Simulation summary

## CaCd2Cu9 (P4/mbm), structure optimized with r2SCAN
r2SCAN with spin–orbit coupling results
ρλ along the a axis at constant λ: 10.5 ×10⁻¹⁶ Ω m²
resistivity–mean free path product for transport along c, constant-λ approximation: 13.4 ×10⁻¹⁶ Ω m²
ρ0λ from the directionally averaged conductivity in the constant-mean-free-path approximation: 11.3 ×10⁻¹⁶ Ω m²